formula  theory  remark  dissociation energy at 0 K [eV]
formation of the F⁺ fragment ion from gaseous IrF₃Cl⁺ by neutral loss of IrF₂Cl  ωB97M-V//ωB97X-D3(BJ)  not checked against measurements; a ground state's spin is unsure  9.35